Within harmonic transition-state theory on optB88-vdW//rev-vdW-DF2, the reaction of adsorbed SiH4 with adsorbed Br to give adsorbed SiH3 and adsorbed HBr on Mo(110) pre-covered with 6.2 Br atoms per nm² (slab cell with a surface area of 1.12 nm²) (remark: the same calculation in rev-vdW-DF2 missed its lab check on clean surfaces' barriers; an adsorbed state may be short-lived; the barrier may be too high, as the path starts above the reactants' lowest state; only an estimate, as no saddle converged; further bonds break past the saddle) is found to have a log10 of the backward rate constant in s⁻¹ (300 °C, per site at unit coverages) of 6.3.
the reaction [CH3][N]1[SiH]2[N]([CH3])[C]12[CH3]* → cyclo[C(CH3)(NCH3)N(CH3)SiH]* on Ir(111) was studied in harmonic transition-state theory on optB88-vdW//rev-vdW-DF2 (remark: the same calculation in rev-vdW-DF2 missed its lab check on barriers; a bond is so stretched that an adsorbate may be little more than its pieces; it probably has a faster way to split; further bonds break past the saddle), where its log10 of the backward rate constant in s⁻¹ (300 °C) equals 13.0.
Within harmonic transition-state theory on r²SCAN+rVV10//rev-vdW-DF2, HCl* + O* → OH* + Cl* on Rh(211) (remark: the same calculation in rev-vdW-DF2 missed its lab check on barriers; the slab's lower magnetic state isn't used; a reactant or product has no intact minimum) is found to have a log10 of the backward rate constant in s⁻¹ (300 °C, per site at unit coverages) of -4.3.
Within harmonic transition-state theory on RPBE//rev-vdW-DF2, the reaction Al(acac)(CH3)2* → Al(CH3)2* + acac* on Ru(0001) (acac: acetylacetonate) (remark: only an estimate, as no saddle converged; further bonds break past the saddle) is found to have a log10 of the backward rate constant in s⁻¹ (300 °C, per site at unit coverages) of 9.1 and a log10 of the reaction probability per collision from the gas (300 °C) of -18.0.
Within harmonic transition-state theory on RPBE//rev-vdW-DF2, the reaction cyclo[CH(SiH)CHCHCHCH]* → cyclo[CH(Si)CHCHCHCH]* + H* on Sc/Si-terminated ScSi(010) (axes c < a < b) is found to have a log10 of the backward rate constant in s⁻¹ (300 °C, per site at unit coverages) of 7.7.
Within harmonic transition-state theory on RPBE//rev-vdW-DF2, Al(C2H5)3I(a) + Cu(a) → Al(C2H5)2I(a) + Cu(C2H5)(a) on θ-CuAl2(001) (Al-terminated) (remark: the saddle is only one stage's, and another may be higher; DFT didn't follow the whole path; further bonds break past the saddle) is found to have a log10 of the backward rate constant in s⁻¹ (300 °C, per site at unit coverages) of 2.0.
Within harmonic transition-state theory on r²SCAN+rVV10//rev-vdW-DF2, the reaction RhF* → Rh* + F* on Si-terminated MnP-type RhSi(011) (axes b < a < c) (remark: the same calculation in rev-vdW-DF2 missed its lab check on barriers) is found to have a log10 of the backward rate constant in s⁻¹ (300 °C, per site at unit coverages) of 3.2.
decomposition of adsorbed SiH3SiH2 to adsorbed SiH3 and adsorbed SiH2 on the W(110) surface was studied in harmonic transition-state theory on RPBE//rev-vdW-DF2 (remark: the path may rise further; the barrier may be far too high, as the path may not begin at the reactant's lowest pose; only an estimate, as no saddle converged; further bonds break past the saddle), where its log10 of the backward rate constant in s⁻¹ (300 °C, per site at unit coverages) equals -6.4.
the reaction NbH3(cyclo[CCHCHCHCH])(Cp)* → NbH3(Cp)* + cyclo[CCHCHCHCH]* on Si-terminated NbSi2(10-12) was studied in harmonic transition-state theory on rev-vdW-DF2 (remark: this method missed its lab check on barriers; the surface itself rearranges), where its log10 of the backward rate constant in s⁻¹ (300 °C, per site at unit coverages) equals -5.5.
I loss from TaI5* to give TaI4* and I* on the N-terminated (10-11) facet of epsilon-TaN was studied in harmonic transition-state theory on optB88-vdW//rev-vdW-DF2 (remark: the same calculation in rev-vdW-DF2 missed its lab check on barriers; it probably has a faster way to split; no saddle, as the path falls straight to the products; a reactant or product has no intact minimum; further bonds break past the saddle), where its log10 of the backward rate constant in s⁻¹ (300 °C, per site at unit coverages) equals -3.0.
the reaction HI* → H* + I* on Al/Ni-terminated NiAl(110) precovered with 4.3 I per nm² (slab cell with a surface area of 0.94 nm²) was studied in harmonic transition-state theory on RPBE//rev-vdW-DF2, where its log10 of the backward rate constant in s⁻¹ (300 °C, per site at unit coverages) equals 5.7.
Within harmonic transition-state theory on RPBE//rev-vdW-DF2, the splitting of Ta(CH3)Cl4* into TaCl4* and CH3* on the Al3Ta(110) surface with aluminum as the outermost layer (remark: the program warned about an electronic state) is found to have a log10 of the backward rate constant in s⁻¹ (300 °C, per site at unit coverages) of -2.7.
Within harmonic transition-state theory on r²SCAN+rVV10//rev-vdW-DF2, the reaction Ti(CH3)CpCl2* → TiCpCl2* + CH3* on Al-terminated γ-TiAl(110) (remark: the same calculation in rev-vdW-DF2 missed its lab check on barriers; the energy of spin polarization is rev-vdW-DF2's; the barrier may be far too high, as the path may not begin at the reactant's lowest pose; DFT didn't follow the whole path; the slab's lower magnetic state isn't used) is found to have a log10 of the backward rate constant in s⁻¹ (300 °C, per site at unit coverages) of 1.9.
Within harmonic transition-state theory on rev-vdW-DF2, the reaction AlH(Me-amd)* → Al(Me-amd)* + H* on Al/Co-terminated CoAl(110) (Me-amd: N,N'-dimethylacetamidinate) (remark: this method missed its lab check on barriers) is found to have a log10 of the backward rate constant in s⁻¹ (300 °C, per site at unit coverages) of 12.2.
Within harmonic transition-state theory on rev-vdW-DF2, MoNI2* → MoI2* + N* on the Mo/N-terminated β-Mo2N(001) surface (remark: this method missed its lab check on barriers; the program warned about an electronic state; only an estimate, as no saddle converged) is found to have a log10 of the backward rate constant in s⁻¹ (300 °C, per site at unit coverages) of 2.3.
the reaction B2* → 2 B* on Si-terminated tetragonal WSi2(112) was studied in harmonic transition-state theory on optB88-vdW//rev-vdW-DF2 (remark: the same calculation in rev-vdW-DF2 missed its lab check on barriers; an adsorbed atom has sunk below the surface; the surface itself rearranges; the barrier may be too low, as DFT didn't follow the whole path), where its log10 of the backward rate constant in s⁻¹ (300 °C, per site at unit coverages) equals 1.5.